Simulation summary

Crystal & Space group & System & Method & Fraction of states at the poorer edge of the gap from a single magnetic species in dynamical mean-field theory [%] \\
\hline
LuNiO$_2$ & I4$_1$/amd & double counting: following, bands: pbesol, kelvin: 600 & PBEsol+DMFT at 600 K & 65 \\
AlVO3 & R3c & double counting: following, bands: pbesol, kelvin: 600 & PBEsol+DMFT at 600 K & 87 \\
Mn$_2$SiO$_5$ & P-1 & double counting: following, bands: pbesol, kelvin: 600 & PBEsol+DMFT at 600 K & 62 \\
Ti3O5 & Cmc21 & double counting: following, bands: r2scan, kelvin: 600 & r2SCAN+DMFT at 600 K & 73 \\
V$_2$SiO$_4$ & Pnma & - & PBEsol+DMFT at 600 K & 0.00 \\